Calculated properties

At the LAK ΔSCF on r2SCAN geometries level, an O atom (neighbours Ga at 1.85 Å (which has 3 O), In at 2.07 Å (6 O), In at 2.08 Å (5 O); 2.69 Å from the defect) at an O vacancy holding one H (charge +1; as H on metal; the missing O was bonded to 2 Ga and 1 Zn; nearest metals Ga at 1.8 Å, Zn at 2.0 Å, Ga at 2.8 Å, In at 2.9 Å and In at 3.4 Å) in non-crystalline InGaZnO4 (remark: not checked against measurements; a learned potential made the glass; includes a lasting rearrangement of the glass; without the cell's charged background, about 0.2 eV higher per unit of positive charge) shows a ΔBE(O 1s) relative to the O mean in the defect-free film of 0.19 eV.